{"compound": "TiN (100), bare", "system": "reaction [C4H9S]* + AlHMe2 → Me* + [C4H9S]AlHMe (AlHMe2 = hydridodimethylaluminium) at a full inhibitor layer of butanethiol (bound by BuSH → C4H9S* + ½ H2; 5.6 per nm²), 1.78 nm² cell, gas at 10 Pa", "method": "transition-state theory on optB88-vdW//r2SCAN+rVV10", "remark": "not checked against measurements; from a constrained structure, not a true saddle; other bonds change too; the reference layer relaxed to a lower form; the top may be a constrained point on the way into the layer; with estimated vibrations", "base-10 logarithm of the reactive sticking coefficient, 250 °C": -13.1}
{"compound": "amorphous SiO2 with 4.1 OH per nm²", "system": "reaction [C2H3O2]* + Ru(cymene)(chd) → [C2H3O2]Ru(cymene)* + chd (Ru(cymene)(chd) = (1,3-cyclohexadiene)(p-cymene)ruthenium) at a full inhibitor layer of acetic acid (bound by AcOH + OH* → C2H3O2* + H2O; 3.4 per nm²), 1.45 nm² cell, gas at 10 Pa", "method": "transition-state theory on r2SCAN+rVV10", "remark": "not checked against measurements; from a constrained structure, not a true saddle; one patch of a glass that a learned potential made; the products lie above the transition state; the slab has a lower form; with estimated vibrations", "base-10 logarithm of the reactive sticking coefficient, 250 °C": -29.5}